DFT results

rocksalt sodium bromide [No. 225], Hg substituting for Na (HgNa), 1/16 substitution; PBEsol; unit cell dimension a: 5.955 Å; average distance from the dopant site to its 6 nearest neighbors: 3.053 Å; change in cell volume per atom: 1.221 %
CdSnSb2 [P3m1]; PBEsol; unit cell dimension a: 4.605 Å; unit-cell parameter c: 7.494 Å
MoTe$_{2}$ (molybdenum ditelluride), 2D sheet; PBEsol (remark: doubtful); unit cell dimension a: 3.394 Å
LiNbO2 [Cmcm], N substituting for O, under -1% of biaxial strain in the (11-20) plane, 6.25% N; PBEsol; unit cell dimension a: 2.922 Å; length of lattice vector b: 4.958 Å; unit-cell parameter c: 10.29 Å; average distance from the dopant site to its 6 nearest neighbors: 2.075 Å; change in cell volume per atom: 0.650 %
Ge$_{3}$Si$_{3}$N$_{8}$ [No. 6], Bi substituting for Ge (BiGe) (site 3 of 3), 1/6 substitution; PBE; unit cell dimension a: 8.004 Å; length of lattice vector b: 3.058 Å; unit-cell parameter c: 8.218 Å; average distance from the dopant site to its 4 nearest neighbors: 2.121 Å; change in cell volume per atom: 4.242 %
Mn$_{4}$Se$_{3}$Te [No. 38]; PBE+D3(BJ); unit cell dimension a: 3.624 Å; length of lattice vector b: 7.097 Å; unit-cell parameter c: 11.75 Å; D$_{calc}$: 6.420 g/cm^3; average nearest-neighbour interatomic distance: 2.385 Å; average spacing between neighboring layers: 5.875 Å
Si$_{5}$GeN$_{8}$ [No. 6], C substituting for N (CN) (site 3 of 8), 1/16 substitution; PBE; unit cell dimension a: 7.752 Å; length of lattice vector b: 2.976 Å; unit-cell parameter c: 7.744 Å; average distance from the dopant site to its 3 nearest neighbors: 1.833 Å; change in cell volume per atom: 1.260 %
KCrAs$_{2}$S$_{7}$ [No. 5], Br substituting for S (BrS) (site 1 of 4), 1/21 substitution; PBEsol; unit cell dimension a: 8.991 Å; length of lattice vector b: 9.767 Å; unit-cell parameter c: 6.398 Å; average distance from the dopant site to its 2 nearest neighbors: 2.752 Å; change in cell volume per atom: 1.754 %